## monoclinic HfO2 (P21/c), N on O's site next to N on O's site, charge +3, spin 1/2, on the O site with 3 Hf at a mean 2.08 Å and the O site with 3 Hf at a mean 2.08 Å, about C1 symmetry, nucleus: Hf with 6 O at 2.03 to 2.23 Å and 1 N at 2.46 Å, 2.46 Å from the atom with the most spin
HSE06 hybrid DFT results
remark: the isotropic part lacks core polarization
principal ¹⁷⁷Hf hyperfine value (smallest in size): 17.3 MHz
principal ¹⁷⁷Hf hyperfine value (middle in size): 17.6 MHz
principal ¹⁷⁷Hf hyperfine value (largest in size): 26.6 MHz